Simulation summary

According to SevenNet-0 (machine-learned potential), PdNi5Te6Se2 in R3m (-1% biaxial strain in the (0001) plane) has an average volume per atom of 21.4 Å^3/atom.
According to optPBE-vdW, Ga6N2P3As in P3m1 has an average volume per atom of 18.4 Å^3/atom.